DFT results

Ni(iPr-dad)2 adsorbed on Ni/Si-terminated NiSi(111) precovered with 3.9 CH3 per nm², 1.54 nm² cell, iPr-dad: 1,4-diisopropyl-1,4-diazabutadiene; rev-vdW-DF2; net Bader charge on the adsorbate: 0.14 e; work function change on adsorption: -0.63 eV; highest harmonic wavenumber of the adsorbate: 3077 cm-1
Al(N(CH3)2)3 adsorbed on Al/Ni-terminated NiAl(110) precovered with 8.5 CO per nm², periodic surface cell of 1.64 square nanometres; rev-vdW-DF2; net Bader charge on the adsorbate: 0.38 e; work function change on adsorption: -0.64 eV; highest harmonic wavenumber of the adsorbate: 3028 cm-1
ClF<sub>3</sub> on amorphous HfO<sub>2</sub> bearing 6.7 nm⁻² F, intact molecule, surface coverage 0.84 nm^-2; r2SCAN+rVV10 (remark: partly dissociated, with a bond stretched by over 18%; one small patch, and a learned potential made the glass; the surface is metastable, as it has a lower form; at best metastable, as a reacted form is lower in r2SCAN+rVV10); net Bader charge on the adsorbate: -0.27 e; vacuum level shift on adsorption: 0.27 eV
SiMe4 adsorbed on bare InP(110), intact molecule, surface coverage 0.68 nm^-2; r2SCAN+rVV10; net Bader charge on the adsorbate: -0.01 e; vacuum level shift on adsorption: -0.36 eV
C<sub>2</sub>H<sub>2</sub>* on Si-terminated Mo<sub>3</sub>Si(110) precovered with 17.7 Si*/nm², periodic surface cell of 1.35 square nanometres; rev-vdW-DF2 (remark: the search may have missed a lower arrangement of the layer); net Bader charge on the adsorbate: -1.36 e; work function change on adsorption: -0.19 eV; highest harmonic wavenumber of the adsorbate: 3018 cm-1
OOH(ads) on CO-precovered Ir(111) with a CO areal density of 7.8 × 10^14 cm⁻², periodic surface cell of 1.03 square nanometres; rev-vdW-DF2 (remark: the layer rearranges into a higher form than its reference, and a lower one may exist; an adsorbed state may be short-lived); net Bader charge on the adsorbate: -0.46 e; work function change on adsorption: -0.25 eV; highest harmonic wavenumber of the adsorbate: 3562 cm-1
EtOH adsorbed on TiN(111), with a full layer of F in the places of the next N, intact molecule, surface coverage 1.08 nm^-2; r2SCAN+rVV10 (remark: an idealized termination); net Bader charge on the adsorbate: 0.02 e; work function change on adsorption: -0.16 eV
C<sub>2</sub>H<sub>5</sub>(ads) on (CH<sub>3</sub>)<sub>3</sub>CN-precovered Mo(110) with a (CH<sub>3</sub>)<sub>3</sub>CN areal density of 2.9 × 10^14 cm⁻², periodic surface cell of 1.75 square nanometres; rev-vdW-DF2; net Bader charge on the adsorbate: -0.52 e; work function change on adsorption: -0.16 eV; highest harmonic wavenumber of the adsorbate: 3023 cm-1
Al(CH3)3 adsorbed on Al-terminated θ-CuAl2(001) precovered with 3.8 (Cp) per nm², 1.83 nm² cell; rev-vdW-DF2 (remark: the surface itself rearranges; the search may have missed a lower arrangement of the layer); net Bader charge on the adsorbate: -0.01 e; work function change on adsorption: 0.38 eV; highest harmonic wavenumber of the adsorbate: 2996 cm-1
COH/HfSi(210) (Si termination, lattice parameters b < c < a); rev-vdW-DF2; net Bader charge on the adsorbate: -1.46 e; work function change on adsorption (one adsorbate per 1.07 nm²): -0.10 eV; highest harmonic wavenumber of the adsorbate: 3497 cm-1
atomic N on the Cl-terminated Ge(111) surface, with every outermost Ge atom capped by one Cl, surface coverage 0.80 /nm²; r2SCAN+rVV10 (remark: a bond of the surface opens); net Bader charge on the adsorbate: -1.53 e; vacuum level shift on adsorption: -0.04 eV; magnitude of the adsorbate's Hirshfeld spin moment: 0.12 μB
SiH<sub>2</sub>CH<sub>3</sub> on PF<sub>3</sub>-covered, Si-terminated CoSi<sub>2</sub>(111) (PF<sub>3</sub> coverage 1.8 nm⁻²), periodic surface cell of 1.12 square nanometres; rev-vdW-DF2; net Bader charge on the adsorbate: -0.08 e; work function change on adsorption: -0.44 eV; highest harmonic wavenumber of the adsorbate: 3031 cm-1